Task: estimate the r²SCAN+SOC result for Ba10InGa (I4/mmm).
Answer: volume 56.1 Å³/atom